Simulation summary

## cubic Ca4Te3S (space group Pm-3m, cubic)
SCAN results
heat of formation: -1.92 eV atom⁻¹

## rhombohedral W6Ni7 (space group R-3m, rhombohedral)
GGA-PBEsol results
heat of formation: -0.04 eV atom⁻¹

## cubic NbIrCuAl (space group P-43m, cubic)
PET-OMAD-S (machine-learned potential) results
heat of formation: -0.40 eV atom⁻¹

## cubic ZnIr2Ge (space group Fm-3m, cubic)
AM05 results
remark: doubtful: it includes the strain energy of another functional's geometry
heat of formation: -0.21 eV atom⁻¹

## orthorhombic Cu2InBSe4 (space group Ama2, orthorhombic)
GGA-PBEsol results
heat of formation: -0.21 eV atom⁻¹

## rhombohedral SrPdBr6 (space group R-3, rhombohedral)
HSE results
heat of formation: -1.02 eV atom⁻¹

## Pd8Zn2Sb (space group C2/m)
GGA-PBEsol results
heat of formation: -0.39 eV atom⁻¹

## hexagonal Ti4CrAlN2 (space group P-6m2, hexagonal)
MACE-MPA-0 (machine-learned potential) results
heat of formation: -0.99 eV atom⁻¹

## trigonal CdTiN2 (space group P3m1, trigonal)
PET-OMat-S (machine-learned potential) results
heat of formation: -0.58 eV atom⁻¹

## tetragonal LaOs2In2B (space group P4/mmm, tetragonal)
HSE results
remark: doubtful: it includes the strain energy of another functional's geometry
heat of formation: -0.31 eV atom⁻¹

## tetragonal FePt7Si2 (space group I4/mmm, tetragonal)
MACE-MPA-0 (machine-learned potential) results
heat of formation: -0.51 eV atom⁻¹

## Ni7GaAs2 (space group I4/mmm)
LDA results
remark: doubtful: it includes the strain energy of another functional's geometry
heat of formation: -0.26 eV atom⁻¹